formula & system & theory & remark & result \\
\hline
GaN(1$\bar{1}$00)–SiO$_{2}$ interface structure & Si atom (bonded to 4 O at 1.60 to 1.75 Å; 2.7 Å from the defect's centre; 2.7 Å into the amorphous SiO2 from the interface) at an O vacancy (charge +2; 4.3 Å into the amorphous SiO2 from the interface) in a stack & PBEsol ΔSCF on HSE06 geometries & atoms' shifts narrowly missed their lab check; one small model of the interface; the frozen core made Si's shifts 12% too large in test molecules & defect-induced shift in the Si 2p binding energy of the same atom 1.50 eV; initial-state contribution to the Si 2p core-level shift relative to the same atom without the defect 1.67 eV; Si 2p ΔBE, final-state part (with defect minus without, same atom) -0.17 eV \\
SiO2 on Si3N4 & Si atom (bonded to 4 O at 1.66 to 1.79 Å and 1 N at 1.71 Å; bonded to the added O; 0.2 Å into the amorphous SiO2 from the interface) at interstitial O (charge -2; 0.8 Å into the amorphous SiO2 from the interface) in a stack & PBEsol ΔSCF on HSE06 geometries & atoms' shifts narrowly missed their lab check; one small model of the interface; atoms move off their sites; the frozen core made Si's shifts 12% too large in test molecules; includes this model's interface dipole & ΔE$_{B}$(Si 2p) referenced to the average line position inside the a-Si$_{3}$N$_{4}$ layer without the defect -1.31 eV; initial-state term of the Si 2p XPS chemical shift, measured from the mean peak position within the amorphous Si$_{3}$N$_{4}$ layer of the model without the defect -1.79 eV; core-hole screening part of the silicon 2p XPS peak shift from the mean position inside the defect-free amorphous Si$_{3}$N$_{4}$ layer 0.48 eV \\
SiO$_{2}$/Si(111) interface & Si atom (bonded to 4 O at 1.60 to 1.63 Å; 3.7 Å from the defect's centre; 1.7 Å into the amorphous SiO2 from the interface) at interstitial H (charge 0; spin moment 1 μB; 2.0 Å into the amorphous SiO2 from the interface) in a stack & PBEsol ΔSCF on HSE06 geometries & atoms' shifts narrowly missed their lab check; one small model of the interface; the mean of any spin-split line; a bond of the stack has broken; the frozen core made Si's shifts 12% too large in test molecules & defect-induced shift in the Si 2p binding energy of the same atom 0.00 eV \\
Si$_{4}$O$_{5}$N$_{2}$/Si(001) interface & Si atom (bonded to 1 F at 1.58 Å, 2 O at 1.64 to 1.66 Å and 1 N at 1.76 Å; bonded to the added F; 2.4 Å into the amorphous Si4O5N2 from the interface) at an O vacancy with added F (charge -1; 2.1 Å into the amorphous Si4O5N2 from the interface) in a stack & PBEsol ΔSCF on HSE06 geometries & atoms' shifts narrowly missed their lab check; one small model of the interface; the frozen core made Si's shifts 12% too large in test molecules; includes this model's interface dipole & Si 2p binding energy shift with respect to the average in the interior of defect-free silicon 3.51 eV; initial-state contribution to the Si 2p core-level shift relative to the mean line position inside the defect-free Si 1.86 eV; ΔBE(Si 2p), final-state term, w.r.t. mean line inside defect-free Si 1.65 eV \\